r2SCAN+rVV10 gives a free-standing (100) film of 7 cation layers cut from monoclinic (P21/c) ZrO2 (bare) (remark: not checked against measurements) a mean cation–anion bond length in cation layer 1 (numbered from the higher-vacuum-level side) of 2.086 Å, a mean cation–anion bond length in cation layer 2 (numbered from the higher-vacuum-level side) of 2.140 Å, a mean cation–anion bond length in cation layer 3 (numbered from the higher-vacuum-level side) of 2.144 Å, a mean cation–anion bond length in cation layer 4 (numbered from the higher-vacuum-level side) of 2.144 Å, a mean cation–anion bond length in cation layer 5 (numbered from the higher-vacuum-level side) of 2.142 Å and a mean cation–anion bond length in cation layer 6 (numbered from the higher-vacuum-level side) of 2.158 Å.
r2SCAN+rVV10 gives a free-standing (-111) slab of monoclinic (P21/c) Hf0.5Zr0.5O2 with 3 cation layers (alternating Hf and Zr planes, bare surfaces) (remark: not checked against measurements) a mean cation–anion bond length in cation layer 1 (numbered from the surface, average of the two faces) of 2.114 Å and a mean cation–anion bond length in cation layer 2 (numbered from the surface, average of the two faces) of 2.134 Å.
r2SCAN+rVV10 gives a free-standing (100) film of 6 cation layers cut from monoclinic (P21/c) HfO2 (with 1 NH3 taken up on each face per 27 Å² cell) (remark: not checked against measurements) a mean cation–anion bond length in cation layer 1 (numbered from the surface, average of the two faces) of 2.104 Å, a mean cation–anion bond length in cation layer 2 (numbered from the surface, average of the two faces) of 2.122 Å and a mean cation–anion bond length in cation layer 3 (numbered from the surface, average of the two faces) of 2.125 Å.
r2SCAN+rVV10 gives the 16-cation-layer free-standing (11-20) slab of hexagonal wurtzite AlN (P63mc) (unpassivated) (remark: not checked against measurements) a mean cation–anion bond length in cation layer 1 (numbered from the surface, average of the two faces) of 1.807 Å, a mean cation–anion bond length in cation layer 2 (numbered from the surface, average of the two faces) of 1.883 Å, a mean cation–anion bond length in cation layer 3 (numbered from the surface, average of the two faces) of 1.893 Å, a mean cation–anion bond length in cation layer 4 (numbered from the surface, average of the two faces) of 1.887 Å, a mean cation–anion bond length in cation layer 5 (numbered from the surface, average of the two faces) of 1.888 Å and a mean cation–anion bond length in cation layer 6 (numbered from the surface, average of the two faces) of 1.888 Å.